Calculated properties

* RuPtNi$_2$ [P4/mmm], (110)-oriented surface, t$_{film}$ = 11.2 Å: DFT (r2SCAN) calculated VBM–CBM gap 0.00 eV
* MgZr$_3$N$_4$ [I4/mmm], (100)-oriented surface, t$_{film}$ = 11.3 Å: vdW-DF3-opt1 (remark: doubtful: it includes the strain energy of another functional's geometry) surface energy σ 1.69 J/m2
* LaZnAsN [P63mc], (11-20) surface, 10.0 Å film: GAM E$_{vac}$ − E$_F$ 4.00 eV
* W2Mo3S9Se, neutral Se-on-S antisite (site 1 of 9) in a sheet, 30-atom cell: hybrid DFT (HSE06) thickness between the outermost atoms 3.345 Å, avg. 1NN radial relaxation around the defect (+ outward, − inward) 0.001 Å, displacement d$_{max}$ of the most displaced host atom 0.048 Å
* NiSnSb [Pmn2$_1$]: r²SCAN+rVV10 volume 20.5 A^3/atom
* Ta$_4$MnSi [P4/mcc]: DFT (PBEsol) (remark: without LO-TO splitting) top zone-centre optical mode 429 cm⁻¹
* Ag$_2$Cu$_5$ [R-3m]: MACE-MPA-0 (machine-learned potential) (remark: without LO-TO splitting) top zone-centre optical mode 233 cm⁻¹
* Ra$_2$PdO$_3$ [Immm], (001)-oriented surface, t$_{film}$ = 13.5 Å: HSE12s calculated direct gap E$_g$,dir 2.485 eV
* La$_5$In$_3$O [Fmmm]: DFT (LDA) density of electronic states g(E) within roughly 0.4 eV on either side of the Fermi level 1.058 states/eV per atom
* Ba$_2$PoMnO$_6$ [Fm-3m], (110)-oriented surface, t$_{film}$ = 5.8 Å: r²SCAN+rVV10 (remark: not the ground state) maximum site-projected spin moment 2.391 μB
* elpasolite Rb$_2$NaCrF$_6$, (110)-oriented surface, t$_{film}$ = 5.9 Å: HISS IP 7.88 eV
* Cs$_2$Sn$_2$Cl$_5$I [Amm2], substitutional Te impurity at the Cl site (site 1 of 3), 1 of 20 replaced: hybrid DFT (HSE06) calculated highest occupied to lowest unoccupied eigenvalue gap 0.000 eV